Computed values

* Hf4Te3SeH4I4 (#160): rVV10 ΔHf -0.9 eV/atom
* Cu4In2SnBi (Pmm2): DFT (PBEsol) ΔHf 0.0 eV/atom
* Sc5As4Se (#71): HSE06 hybrid DFT (remark: doubtful: it includes the strain energy of another functional's geometry) ΔHf -1.7 eV/atom
* BaPtZn3 (#36): DFT (PBEsol) ΔHf -0.4 eV/atom
* MgPb2S2Se (#164): r2SCAN meta-GGA ΔHf -0.9 eV/atom
* CaZrV2O8 (#119): DFT (PBEsol) ΔHf -2.9 eV/atom
* Mg4PdAu2 (#166): HSE06 hybrid DFT (remark: doubtful: it includes the strain energy of another functional's geometry) ΔHf -0.6 eV/atom
* In4Al4Se3S5 (#6): LAK (remark: doubtful: it includes the strain energy of another functional's geometry) ΔHf -0.9 eV/atom
* Li3Lu3Se5S (#8): optB86b-vdW (remark: doubtful: it includes the strain energy of another functional's geometry) ΔHf -1.7 eV/atom
* TaV2Ni (#40): optB88-vdW (remark: doubtful: it includes the strain energy of another functional's geometry) ΔHf -0.1 eV/atom
* Ca2ScPd4Ge3 (#115): MACE-MPA-0 (machine-learned potential) ΔHf -0.8 eV/atom
* Sc2Ni2Si (#15): DFT (PBEsol) ΔHf -0.8 eV/atom
* FeCo3Ni3 (#160): optPBE-vdW (remark: doubtful: it includes the strain energy of another functional's geometry) ΔHf 0.0 eV/atom
* Hf2ZrCoNi2Al3 (Amm2): SevenNet-0 (machine-learned potential) ΔHf -0.6 eV/atom
* CaPd2GaGe (#129): HSE06 hybrid DFT (remark: doubtful: it includes the strain energy of another functional's geometry) ΔHf -0.8 eV/atom
* Sc2FeC2 (C2/m): r2SCAN+rVV10 (remark: doubtful: it includes the strain energy of another functional's geometry) ΔHf -0.5 eV/atom